{"formula": "tetragonal (P4mm) PbTiO3(001) sandwiched between short-circuited Pd(001) electrodes", "case": "16 cation planes thick, ending in TiO2 below and PbO above, fcc Pd strained to fit the film, abrupt single-domain model", "xc": "LDA on r2SCAN+rVV10 geometries", "remark": "not checked against measurements", "energy asymmetry between the polar states, E(Pup) − E(P_down) [J/m^2]": -0.34}
{"formula": "short-circuited SrRuO3/PbTiO3/SrRuO3 (001) capacitor with a tetragonal P4mm film and RuO2-terminated electrodes", "case": "17 cation planes thick, ending in PbO, cubic perovskite SrRuO3 strained to fit the film, abrupt single-domain model, with Sr in place of all the outermost cations at its top interface", "xc": "spin-polarized r2SCAN+rVV10 on geometries relaxed without spin", "remark": "not checked against measurements", "energy asymmetry between the polar states, E(Pup) − E(P_down) [J/m^2]": -0.03}